{"formula": "Zr₃NiCuAuAl₃", "sg": "#174", "xc": "r2SCAN", "mean ε2 over 800–2500 nm (interband only, no Drude term)": 42}
{"formula": "Ti₄Co₅Ga", "sg": "#123", "xc": "r2SCAN", "mean ε2 over 800–2500 nm (interband only, no Drude term)": 19}
{"formula": "Ag3Bi3AlS8", "sg": "R-3m", "xc": "r2SCAN", "mean ε2 over 800–2500 nm (interband only, no Drude term)": 4.0}
{"formula": "TiPdPt", "sg": "Pnma", "xc": "r2SCAN", "mean ε2 over 800–2500 nm (interband only, no Drude term)": 39}
{"formula": "cerium monosilicide", "sg": "#62", "xc": "r2SCAN", "mean ε2 over 800–2500 nm (interband only, no Drude term)": 27}
{"formula": "ScCoGa₂", "sg": "#63", "xc": "r2SCAN", "mean ε2 over 800–2500 nm (interband only, no Drude term)": 28}
{"formula": "Zr5PdIn4", "sg": "P4/mmm", "xc": "r2SCAN", "mean ε2 over 800–2500 nm (interband only, no Drude term)": 32}
{"formula": "V₂Co₉Ni", "sg": "#123", "xc": "r2SCAN", "mean ε2 over 800–2500 nm (interband only, no Drude term)": 60}
{"formula": "SrRh₂InSi", "sg": "#129", "xc": "r2SCAN", "mean ε2 over 800–2500 nm (interband only, no Drude term)": 37}
{"formula": "ZrNb₂Si", "sg": "#63", "xc": "r2SCAN", "mean ε2 over 800–2500 nm (interband only, no Drude term)": 37}
{"formula": "YVSi", "sg": "#129", "xc": "r2SCAN", "mean ε2 over 800–2500 nm (interband only, no Drude term)": 21}
{"formula": "Ag₂Au₃", "sg": "#83", "xc": "r2SCAN", "mean ε2 over 800–2500 nm (interband only, no Drude term)": 13}
{"formula": "VGeAs", "sg": "#129", "xc": "r2SCAN", "mean ε2 over 800–2500 nm (interband only, no Drude term)": 18}
{"formula": "Ba₄RhO", "sg": "#63", "xc": "r2SCAN", "mean ε2 over 800–2500 nm (interband only, no Drude term)": 15}
{"formula": "SrIr₂Sn₂", "sg": "#139", "xc": "r2SCAN", "mean ε2 over 800–2500 nm (interband only, no Drude term)": 22}
{"formula": "Hf4NbC4", "sg": "I4/m", "xc": "r2SCAN", "mean ε2 over 800–2500 nm (interband only, no Drude term)": 24}
{"formula": "Hf₃ZrSn₂C₂", "sg": "#156", "xc": "r2SCAN", "mean ε2 over 800–2500 nm (interband only, no Drude term)": 21}
{"formula": "YHfZn₁₇", "sg": "#160", "xc": "r2SCAN", "mean ε2 over 800–2500 nm (interband only, no Drude term)": 45}
{"formula": "ScMnP", "sg": "#189", "xc": "r2SCAN", "mean ε2 over 800–2500 nm (interband only, no Drude term)": 25}
{"formula": "La₃Au₂In₄", "sg": "#12", "xc": "r2SCAN", "mean ε2 over 800–2500 nm (interband only, no Drude term)": 30}
{"formula": "HfAlB₄", "sg": "#71", "xc": "r2SCAN", "mean ε2 over 800–2500 nm (interband only, no Drude term)": 16}
{"formula": "Rh₃Se₂", "sg": "#15", "xc": "r2SCAN", "mean ε2 over 800–2500 nm (interband only, no Drude term)": 40}
{"formula": "Pd₄CuTe", "sg": "#63", "xc": "r2SCAN", "mean ε2 over 800–2500 nm (interband only, no Drude term)": 50}
{"formula": "Mg2ZrAl", "sg": "P4/mmm", "xc": "r2SCAN", "mean ε2 over 800–2500 nm (interband only, no Drude term)": 22}